{"formula": "cubic argentous oxide", "case": "(111) slab, 5.4 Å film", "xc": "GGA-PBEsol", "theoretical band gap Eg [eV]": 0.73, "measured": "bulk Ag2O (Pn-3m): band gap = 1.4 eV"}
{"formula": "caesium dichloroiodide", "sg": "R-3m", "case": "(11-20) slab, 12.0 Å film", "xc": "HSE06@PBE", "theoretical band gap Eg [eV]": 3.28}